{"compound": "Ge11Si", "space_group": "P1", "system": "neutral Ge interstitial, 36-atom cell, Ge-rich", "method": "DFT-LDA", "remark": "doubtful: it includes the strain energy of another functional's geometry", "defect formation energy [eV]": 3.26}
{"compound": "AlCu6Ni", "space_group": "P4/mmm, tetragonal", "system": "point defect Pt_Cu (next to 2 Al, 8 Cu and 2 Ni), 1 out of 24", "method": "SG4", "remark": "doubtful: it includes the strain energy of another functional's geometry", "substitution energy [eV]": -0.81}